Within HSE03, P substituting for S (3-fold site) in MgTi4S8 (R-3m) (1 in 32) is found to have a density of states within about 0.4 eV of the Fermi energy of 0.344 states/eV per atom.
Within HSE12s, Re substituting for W in WMo2Cr (P4mm) (1 in 8) is found to have a density of states within about 0.4 eV of the Fermi energy of 0.401 states/eV per atom.